formula & symmetry & theory & alloy formation enthalpy from the Pm-3m parent compounds K4AuCl3 and Cs4AuCl3 [meV atom⁻¹] & Poisson's ratio (Voigt–Reuss–Hill average) & longitudinal sound velocity vl (polycrystalline) [km s⁻¹] & transverse wave speed cT in a polycrystalline solid [km s⁻¹] & θD from the mean sound velocity [K] \\
\hline
Au1 Cl3 Cs1 K3 & Pm-3m & MACE-MPA-0 (machine-learned potential) & 22.92 & 0.331 & 2.866 & 1.440 & 144.0 \\